First-principles data

compound & space group & system & expt. & functional & remark & result \\
\hline
Fe$_{3}$CoPdNi (010) surface & Amm2 & d$_{slab}$ = 5.5 Å & - & PBEsol & - & mean distance to the closest neighbouring atom 2.453 angstrom; film thickness (nucleus to nucleus) 3.826 angstrom; minimum distance between any two atoms 2.376 angstrom \\
rock salt BaSe (001) surface & - & d$_{slab}$ = 16.4 Å & bulk BaSe (Fm-3m): band gap 3.7 eV & PBEsol & - & calculated bandgap 1.73 eV \\
Ca2Al3As3 & P4mm & neutral Al vacancy (10-fold site), 32-atom cell & - & r2SCAN & - & DOS within ~0.4 eV of E$_{F}$ 0.296 states/eV per atom \\
AgAuHgSiTe$_{4}$ & I-4 & - & - & PBEsol & doubtful: it includes the strain energy of another functional's geometry & formation energy per atom -0.01 eV/atom \\
TiW$_{2}$ (010) surface & Cmmm & d$_{slab}$ = 13.5 Å & - & r2SCAN & - & calculated bandgap 0.00 eV \\
CdAlGaSe$_{4}$ & I-4 & - & - & r2SCAN & - & average ε$_{∞}$ 6.084; orientationally averaged refractive index in the long-wavelength limit 2.466; double refraction (n$_{e}$ − n$_{o}$) -0.016 \\
Sb$_{2}$S$_{3}$ & - & iodine-on-sulfur substitution (6-fold site) in a sheet, -0.5% in-plane biaxial strain, 16.7% I doping & - & rSCAN & doubtful & work function Φ 5.12 eV \\
MgCdTi$_{2}$O$_{6}$ & R3 & - & - & LDA (VWN) & doubtful: it includes the strain energy of another functional's geometry & enthalpy of mixing ΔH$_{mix}$ from the R3c end members CdTiO$_{3}$ and MgTiO$_{3}$ 11.40 meV atom⁻¹ \\
Be2AlGa3O8 & Pm & - & - & PBEsol & - & electron band mass 0.37 m₀ \\
PdZn & - & (101)-oriented film, thickness ~9 Å, Hg replacing the outermost Zn atoms & - & LDA & - & DOS within ~0.2 eV of E$_{F}$ 0.274 states/eV per atom \\
3R-MoSe$_{2}$ & - & isolated sheet, 3 monolayers & - & r2SCAN+rVV10 & doubtful & ionisation energy 5.22 eV \\
VMoN$_{2}$ & P3m1 & iron-on-vanadium substitution (site 1 of 2), doped with 25% iron & - & PBEsol & - & lattice constant a 2.792 angstrom; c 10.88 angstrom; average bond length at the dopant site (6 nearest neighbors) 2.117 angstrom; relative change in volume per atom 0.477 % \\
CsCl-type CsBr (110) surface & Pm-3m & d$_{slab}$ = 9.0 Å & - & r2SCAN+D3(BJ) & doubtful: it includes the strain energy of another functional's geometry & surface energy 0.23 J/m^2 \\
Cd8SSeTe6 & Pmm2 & - & - & Stillinger-Weber (force field) & - & G$_{Hill}$ 22.34 GPa; polycrystalline Young's modulus (Hill) 57.55 GPa; Poisson's ratio (Voigt–Reuss–Hill average) 0.288; isotropic aggregate V$_{P}$ 3.605 km/s; transverse sound velocity v$_{t}$ of the polycrystalline aggregate 1.966 km/s; Debye temperature from elastic constants 205.8 K \\
VRuO4 & P21/c & (010) surface, 4.7 Å film & - & LDA & - & work function Φ 5.85 eV \\
Na$_{2}$GeO$_{3}$ & Cmc2$_{1}$ & - & - & r2SCAN & doubtful: it includes the strain energy of another functional's geometry & formation energy per atom -1.94 eV/atom \\
HfSn$_{2}$ & - & (0001)-oriented film, thickness ~13 Å, In replacing the outermost Sn atoms & - & vdW-DF-C09 & - & work function Φ 3.70 eV \\
ordered Cs$_{0.5}$Rb$_{0.5}$O (100) surface & Imm2 & d$_{slab}$ = 4.2 Å & - & PBEsol & - & surface energy 0.32 J/m^2 \\
ferroelectric LiNbO3 & R3c & (11-20) surface, 5.1 Å film & - & LDA & - & ionisation energy 6.94 eV \\
Ga4Sb3P & P-43m & - & - & PBE & - & V/N 27.5 Å^3/atom \\
ordered TiGe$_{0.5}$Si$_{1.5}$ & C222$_{1}$ & - & - & PBE & - & DOS within ~0.4 eV of E$_{F}$ 0.347 states/eV per atom \\
SnAu$_{2}$Ag$_{4}$In$_{5}$ & Cm & - & - & PBEsol & - & DOS within ~0.4 eV of E$_{F}$ 0.329 states/eV per atom \\
RuAl & R-3m & neutral Ru vacancy, under +1% of biaxial strain in the (111) plane, 32-atom cell & - & r2SCAN & - & DOS within ~0.4 eV of E$_{F}$ 0.671 states/eV per atom \\
K$_{2}$AuBi & Cmcm & - & - & PBE & doubtful & static k value 16.9 \\